Computed values

* Ba-Co-Ni-Ga compound Ba4Co3NiGa8 (Cm, #8): DFT-HSE06 density of states within about 0.4 eV of the Fermi level 0.529 states/eV per atom
* SnGaCuSiO6 (R3, #146): DFT (LDA) density of states within about 0.4 eV of the Fermi level 0.442 states/eV per atom
* Mg-Pt-Al compound Mg4Pt5Al (P4/mmm, #123), Ga dopant on an Al site (Ga_{Al}), 1 in every 4 substituted: DFT-HSE06 density of states within about 0.4 eV of the Fermi level 0.202 states/eV per atom
* La-Pd-Zn compound LaPd4Zn (Cmmm, #65), neutral Zn vacancy (V_{Zn}), 36 atoms per supercell: DFT-r2SCAN density of states within about 0.4 eV of the Fermi level 0.374 states/eV per atom
* ZrNbB2 (Amm2), neutral Zr vacancy, 28-atom cell: r2SCAN+D3(BJ)-ATM density of states within about 0.4 eV of the Fermi level 0.418 states/eV per atom
* Nb-Au compound Nb3Au (Pm-3n, #223), La dopant on a Nb site (La_{Nb}), 4.17% La substitution: DFT-PBEsol density of states within about 0.4 eV of the Fermi level 1.081 states/eV per atom
* ZnAl (P4/nmm), neutral Al vacancy, 32-atom cell: DFT-HSE06 (remark: doubtful) density of states within about 0.4 eV of the Fermi level 0.312 states/eV per atom
* Ti3Ag3S8 (titanium silver sulfide) (R-3m, #166): DFT-HSE06 density of states within about 0.4 eV of the Fermi level 0.243 states/eV per atom
* La-Hf-Zr-Pt compound La2HfZrPt2 (C2/c, #15), neutral Pt-on-Hf antisite defect (Pt_{Hf}), 24 atoms per supercell: DFT-HSE06 density of states within about 0.4 eV of the Fermi level 0.775 states/eV per atom
* La-Au-In compound LaAuIn5 (P4/mmm, #123): HSEsol density of states within about 0.4 eV of the Fermi level 0.375 states/eV per atom
* Nb4W2Si3Ge (Amm2): DFT-r2SCAN density of states within about 0.4 eV of the Fermi level 0.547 states/eV per atom, shear modulus (Hill average) 126.7 GPa, Young's modulus (Hill average) 319.0 GPa, energy of mixing from Nb2WSi2 and Nb2WGe2 in the P4/mbm structure -0.026 meV/atom, Poisson's ratio (Hill average) 0.259, longitudinal speed of sound in a polycrystal 6.367 km/s
* BaYIn2 (P4/mmm), neutral Y-on-In antisite, 32-atom cell: HISS density of states within about 0.4 eV of the Fermi level 0.573 states/eV per atom
* Pd-In compound PdIn (C2/m, #12), Pb dopant on an In site (Pb_{In}) (next to 5 In and 6 Pd), 1 in every 15 substituted: DFT-r2SCAN density of states within about 0.4 eV of the Fermi level 0.353 states/eV per atom
* Y-Pd-In compound Y5Pd4In (P4/mmm, #123): SG4 density of states within about 0.4 eV of the Fermi level 0.669 states/eV per atom
* TaSnSe2 (tantalum tin selenide) (P63/mmc, #194), vanadium dopant on a Ta site, 1 in every 8 substituted: DFT-PBEsol density of states within about 0.4 eV of the Fermi level 0.397 states/eV per atom
* HfPdGe (P63mc): TM density of states within about 0.4 eV of the Fermi level 0.258 states/eV per atom
* La2CoRh3Pt6 (C2/m): DFT-PBEsol (remark: not the ground state) density of states within about 0.4 eV of the Fermi level 0.911 states/eV per atom, spin polarisation near the Fermi level -15.00 %, shear modulus (Hill average) 82.47 GPa, Young's modulus (Hill average) 216.4 GPa, largest spin moment on one atom 1.260 μB, energy of mixing from LaRh2Pt3 and LaCo2Pt3 in the Cmmm structure 6.633 meV/atom
* Ta-V-Fe compound TaV2Fe3 (P4/mmm, #123), neutral vanadium vacancy (Vac_{V}), 24 atoms per supercell: DFT-PBEsol (remark: doubtful) density of states within about 0.4 eV of the Fermi level 0.889 states/eV per atom
* Au-Cu-Zn compound AuCu3Zn4 (P4/mmm, #123), neutral Cu-on-Au antisite defect (Cu_{Au}), 32 atoms per supercell: v2-sregTM density of states within about 0.4 eV of the Fermi level 0.259 states/eV per atom
* Al3NiRhIrZr3 (P3, #143), neutral Al-on-Zr antisite defect (Al_{Zr}), 27 atoms per supercell: TASK density of states within about 0.4 eV of the Fermi level 0.466 states/eV per atom
* Rb2PdPtO4 (rubidium palladium platinum oxide) (Pm, #6), neutral O vacancy (V_{O}) (site 1 of 2), 32 atoms per supercell: DFT-PBEsol (remark: doubtful: it relaxed to a cell whose proportions differ from the given one's by over 8%) density of states within about 0.4 eV of the Fermi level 0.723 states/eV per atom
* Fe2NiB (iron nickel boride) (Pnma, #62): DFT-r2SCAN density of states within about 0.4 eV of the Fermi level 0.578 states/eV per atom, spin polarisation near the Fermi level -45.10 %, largest spin moment on one atom 2.418 μB
* SnGe5 (tin germanide) (Pmm2, #25), neutral Ge vacancy (V_{Ge}) (site 7 of 7), 24 atoms per supercell: DFT (LDA) density of states within about 0.4 eV of the Fermi level 0.271 states/eV per atom
* β1-Cu3Al (Fm-3m), Ru substituting for Al, 1 in 8: r2SCAN+SOC density of states within about 0.4 eV of the Fermi level 0.334 states/eV per atom